At the harmonic transition-state theory on optB88-vdW//rev-vdW-DF2 level, SiH2I2* → SiHI2* + H* on the Si-terminated Mo3Si(110) surface (remark: the same calculation in rev-vdW-DF2 missed its lab check on barriers; it probably has a faster way to split) shows a decadic logarithm of the forward rate coefficient in s⁻¹ at 200 °C of 12.4, a decadic logarithm of the forward rate coefficient in s⁻¹ at 300 °C of 12.6, a decadic logarithm of the forward rate coefficient in s⁻¹ at 400 °C of 12.7, a log10 of the reverse rate coefficient in s⁻¹ per surface site at 300 °C, for unit coverages of the reacting species of 10.3 and a log10 of the reaction probability per gas-surface collision at 300 °C of 0.0.